Calculated properties

Within r²SCAN, the PtAu₄ (011̄8) surface (space group R3̄m) is found to have a work function φ of 5.23 eV.